Calculated properties

Calculations on CaAgI3 [C2/c, monoclinic] with r²SCAN yield an enthalpy of formation of -1.22 eV atom⁻¹.
Calculations on La3Pb [Pm-3m, cubic] with r2SCAN+rVV10 yield an enthalpy of formation of -0.50 eV atom⁻¹.
Calculations on SrNi7Al6O18 [P-1, triclinic] with r2SCAN+U yield an enthalpy of formation of -2.30 eV atom⁻¹.
With r2SCAN+rVV10, we obtain for KNaSrHgSbAs [Pmc21, orthorhombic] an enthalpy of formation of -0.77 eV atom⁻¹.
With r²SCAN, we obtain for ZnSc2S4 thiospinel an enthalpy of formation of -1.85 eV atom⁻¹.
In the lab, B2O3 (phase not stated) shows a formation enthalpy of -302 kcal/mol (298 K, crystalline). Calculations on B2O3 [P3121, trigonal] with r²SCAN yield an enthalpy of formation of -2.50 eV atom⁻¹.
With r2SCAN+rVV10, we obtain for PbBi3Te2 [P-3m1, trigonal] an enthalpy of formation of -0.13 eV atom⁻¹.
Calculations on In3AlTi2Se10 [Cm] with r2SCAN+rVV10 yield an enthalpy of formation of -0.90 eV atom⁻¹.